DFT results

Pd6AgAuZn4 (I4/mmm) / HSE06 hybrid DFT / calculated energy gap 0.0 eV
rhombohedral GaCoF6 (No. 148), +0.75% uniaxial strain along [0001] / HSE06 hybrid DFT / largest atomic spin magnetic moment 3.344 μB
cubic HoGa2 (holmium digallide) (No. 227), on the lattice of HoAl2 / DFT (PBEsol) / density of states within about 0.2 eV of the Fermi energy 5.482 states/eV per atom / spin polarisation of the electronic states near the Fermi level -90.11 % / largest atomic spin magnetic moment 3.495 μB [measured: unstrained HoGa2 (P6/mmm): ordered moment 9.5 μB (for Ho, 4.2 K)]
rhombohedral NiZn2Cu4 (No. 160) / r2SCAN+rVV10 / density of states within about 0.2 eV of the Fermi energy 0.421 states/eV per atom
cubic CrCo2Ge (No. 225) / MS2 / V/N 11 Å^3/atom
monoclinic ordered Sn0.75Ge0.25Se (No. 13) / r2SCAN-L / V/N 28 Å^3/atom
Sr2Cu2SiGe3 (Amm2) / LDA+SOC / calculated energy gap 0.0 eV
Nb6MnMg (Pm-3) / PET-OMat-S (machine-learned potential) / G_VRH 33.71 GPa / Hill Young's modulus E_H 94.64 GPa / elastic constant C11 296.3 GPa / elastic constant C12 97.41 GPa / elastic constant C44 12.96 GPa / Poisson's ratio (Hill) 0.404
CuAlS2 (R3m) / HSE06 hybrid DFT / calculated energy gap 2.4 eV [measured: CuAlS2 (chalcopyrite, I-42d): band gap 3.49 eV (direct)]
spinel ZnGa2O4 (Fd-3m), -0.8% uniaxial strain along [001] / r2SCAN meta-GGA (remark: doubtful) / direction-averaged hole mass m_h (harmonic mean) 1.601 mₑ
orthorhombic VCo2 (No. 71) / PBEsol+DMFT / largest long-lived d-shell local moment in the paramagnetic state 0.350 μB / largest equal-time local magnetic moment of any d shell 1.858 μB / quasiparticle mass enhancement 1.568
Fe2Pt7 (P-31m), +1.5% uniaxial strain along [0001] / DFT (PBEsol) / average Poisson strain -0.441 %